| Formula | Symmetry | Case | Theory | Result |
|---|---|---|---|---|
| Sc₃AlN₄ | Cmmm | uniaxial strain ∥ [001]: +1% | DFT (PBEsol) | volume 10.6 Å³ per atom |
| GaB2N2P | P3m1 | on the lattice of AlB2N2P | SCAN | theoretical band gap 0.92 eV |
| SnSSe | P3m1 | - | DFT-LDA | theoretical smallest direct gap 0.739 eV |
| LaNiSnH₂ | P6₃/mmc | uniaxial strain ∥ [0001]: -3% | PET-OMat-S (machine-learned potential) | energy relative to the unstrained cell 3.804 meV/atom; uniaxial stress, positive in tension -2.569 GPa |
| LiTaO3 | Cmcm | - | DFT (PBE) | energy relative to the R3c structure 159.0 meV/atom |
| ThCr2Si2-type BaPd₂As₂ | - | input structure in space group I4/mmm | SevenNet-l3i5 (machine-learned potential) | energy relative to the P4/mmm structure 9.44 meV/atom |
| CdZn₃O₄ | Amm2 | fixed MgZn₃O₄ cell | r2SCAN meta-GGA | hole mass (harmonic mean over directions) 0.437 m_e |
| LuPd₂ | I4/mmm | - | PET-OMat-S (machine-learned potential) | lowest optical phonon at the zone centre (negative if imaginary) 102.5 cm⁻¹ |
| HfZr₂TiO₈ | P4̄m2 | pressurized to 16 GPa | HSE06 hybrid DFT | theoretical band gap 3.94 eV |
| NbWC₂ | R3̄m | - | DFT (PBEsol) | density of states within about 0.2 eV of the Fermi level 0.411 states/eV per atom; mean Fermi velocity 7.075 10⁵ m/s |
| Hg2Zn2S3Se | P3m1 | +2.4% biaxial strain in the (11-20) plane, other dimensions held | DFT (PBE) | mean distance to the nearest neighbour 2.486 Å; shortest distance from Zn to its first shell of neighbours 2.376 Å; longest distance from Zn to its first shell of neighbours 2.545 Å |
| Sb₂SeTe₂ | - | freestanding sheet, biaxial in-plane strain ε = -0.5% | HSE06@PBE | theoretical band gap 0.98 eV |